We ran PBEsol on Al$_5$InN$_6$(010) (space group C2/m) (8.9 Å film) and found that its γ$_{surf}$ is 3.34 J/m^2. We ran PET-OMAD-S (machine-learned potential) on HgZnSe$_2$(11$\bar{2}$0) (space group P3m1) (8.3 Å film) and found that its γ$_{surf}$ is 0.19 J/m^2.